Simulation summary

Bi-site Sb (Sb<sub>Bi</sub>) in Y<sub>2</sub>Ge<sub>2</sub>Bi (space group No. 127) (on 1 of 6 sublattice sites) was studied in r2SCAN, where its a-axis length equals 7.658 Å, its lattice constant c equals 4.115 Å, its average nearest-neighbor distance at the 4-coordinate dopant site equals 3.040 Å and its ΔV/V (per-atom volumes) equals -0.495 %.
A (100) slab of BaTiRhP₂ (space group I4̄m2) (d_slab = 7.9 Å) was studied in HSE06, where its WF equals 3.38 eV.
Y-site Lu (Lu<sub>Y</sub>) in Mg<sub>3</sub>Y<sub>3</sub>Rh<sub>2</sub>Zn (space group No. 157) (on 1 of 9 sublattice sites) was studied in PBEsol, where its D(E) averaged from about 0.4 eV below to about 0.4 eV above E<sub>F</sub> equals 0.640 states/eV per atom.
The (001) surface of FeNi<sub>2</sub> (space group No. 141) (10.5 Å slab) was studied in PBEsol, where its net spin moment equals 1.38 μ_B/atom.
Within r2SCAN, LiCo<sub>6</sub>Ge<sub>6</sub> (space group No. 162) is found to have an a-axis length of 5.008 Å and a lattice constant c of 7.550 Å.
Within HSE06, the (100) surface of Ba<sub>2</sub>AgSbO<sub>6</sub> (space group No. 87) (8.4 Å slab) is found to have an E<sub>surf</sub> of 0.96 J/m2.
Within r2SCAN+rVV10, ordered Sn<sub>0.5</sub>Ge<sub>0.5</sub>Sb<sub>2</sub>Te<sub>4</sub> (space group No. 12) is found to have a m<sub>h</sub>* (harmonic average over directions) of 0.082 m0.
Within PBEsol, ordered FrCl<sub>0.25</sub>Br<sub>0.75</sub> (space group No. 221) is found to have a calculated width of the largest electronic gap close to E<sub>F</sub> of 3.849 eV and a calculated electronic gap between occupied and empty levels of 3.849 eV.
Within BEEF-vdW, Sn-site Si (Si<sub>Sn</sub>) in ScZr<sub>3</sub>Sn<sub>2</sub> (space group No. 115) (on 1 of 8 sublattice sites) is found to have a D(E) averaged from about 0.4 eV below to about 0.4 eV above E<sub>F</sub> of 0.900 states/eV per atom.
In<sub>2</sub>SeS<sub>4</sub> (space group No. 87) was studied in r2SCAN, where its V/N equals 24.8 Å^3/atom.
Nb<sub>2</sub>Co<sub>2</sub>GaSb (space group No. 122) was studied in sX-LDA, where its calculated energy band gap equals 0.50 eV.
Within r2SCAN, Ir<sub>7</sub>Cu (space group No. 225) is found to have an a-axis length of 7.648 Å.